Formula, Symmetry, System, Functional, E_surf [J/m2]
orthorhombic FeMn5, Cmmm, "(010) slab, top layer 2 Mn, then MnFe", r2SCAN, 1.7
InSiS3, P-31m, "(10-13) surface, ending in S over S, half a plane of Si, S, In, S and S", r²SCAN+rVV10, 0.3